Q: What does r2SCAN give for Ce2CoRu3 [R-3m]?
A: The average Bader charge of Ce is 1.20 e, the average Bader charge of Co is -0.14 e and the average Bader charge of Ru is -0.75 e.

Task: estimate the r2SCAN result for L21 UAu2In.
Answer: mean Bader atomic volume of uranium 20.2 Å³, mean Bader atomic volume of gold 23.9 Å³ and mean Bader atomic volume of indium 19.6 Å³

Task: estimate the r²SCAN+rVV10 result for Sr3Ag2Sb3 [Cmcm].
Answer: computed SOC-corrected band gap 0.00 eV

Q: What does r²SCAN+rVV10 give for AlPSe4 [I222]?
A: The formation energy is -0.45 eV atom⁻¹.

Q: What does HSE06 give for Sr3Sc2O5Se [P4/mmm]?
A: The computed Eg^dir is 4.27 eV and the computed SOC-corrected band gap is 4.13 eV.

Q: What does r2SCAN give for Tl2MnHf2S6 [C2/m]?
A: The conduction-band density-of-states effective mass is 2.4 m0, the electron effective density of states (Nc) at 300 K is 9.1e+19 cm^-3, the energy difference from the first conduction band to the next with the same spin is 0.02 eV, the mh* is 2.4 m0, the hole DOS effective mass is 4.4 m0 and the effective density of states in the valence band at 300 K is 2.3e+20 cm^-3.

Q: What does r²SCAN+rVV10 give for BiAlCl6 [P21/c]?
A: The number of electrons in occupied 6s states per Bi atom is 2.0, the occupied Bi 6s band center relative to the valence band maximum is -8.46 eV, the number of electrons in occupied 6p states per Bi atom is 1.8, the number of electrons in occupied 3p states per Al atom is 1.5, the number of electrons in occupied 3p states per Cl atom is 5.4 and the occupied Cl 3p band center relative to the valence band maximum is -1.33 eV.

Q: What does HSE06 give for Rb2Pu2HfSe6 [C2/m]?
A: The computed Eg^dir is 2.15 eV.

Q: What does r2SCAN give for Sc2CoNi3Si4 [P-4m2]?
A: The shear modulus μ is 71.8 GPa, the modulus of elasticity is 187 GPa, the Poisson coefficient is 0.30, the ρ is 5.35 g/cm^3, the inverse volume compressibility is 157 GPa and the A^U is 0.31.

Q: What does r2SCAN give for Rb2Hg(SeO3)2 [R-3m]?
A: The me* in the ab plane is 0.40 m0 and the electron mass parallel to the c-axis is 1.5 m0.

Q: What does r2SCAN give for PrOs4B4 [P42/n]?
A: The shear modulus μ is 118 GPa, the modulus of elasticity is 308 GPa, the Poisson coefficient is 0.31, the ρ is 13.6 g/cm^3, the inverse volume compressibility is 269 GPa and the A^U is 0.31.

Task: estimate the r2SCAN result for AgPF6 [Fm-3m].
Answer: average Bader charge of Ag 0.91 e, average Bader charge of P 4.00 e and average Bader charge of F -0.82 e